Sb$_{3}$Se$_{2}$ (C2/m, #12) | r2SCAN, intrinsic part, bands filled at 300 K | r2SCAN SHC 89 ħ/e S/cm | σ$_{SH}$ (r2SCAN, spin ∥ spin current) 32 ħ/e S/cm
Sc2TeS2 (Immm) | DFT (r2SCAN) | net magnetization 0.0 μB per atom
Zr$_{6}$AgIn (Pm$\bar{3}$, #200) | linear response in r2SCAN | r2SCAN electron-phonon coupling strength 0.50
PbHoCuSe$_{3}$ (Pnma, #62) | r2SCAN+rVV10 | formation energy -1.2 eV/atom